RuIr4Co3 (P2) | DFT-PBEsol | density of electronic states g(E) within roughly 0.2 eV on either side of the Fermi level: 1.277 states/eV per atom | spin polarisation of the electronic states near the Fermi level: 4.81 % | maximum spin magnetic moment on a single atom: 1.193 μ_B
1T-tantalum disulfide (P-3m1), uniaxial strain ∥ [1-100]: +1% | r²SCAN+rVV10 | density of electronic states g(E) within roughly 0.2 eV on either side of the Fermi level: 0.505 states/eV per atom | average Fermi velocity: 5.329 10⁵ m/s | energy relative to the unstrained structure: 0.944 meV/atom | uniaxial stress (tension positive): 1.501 GPa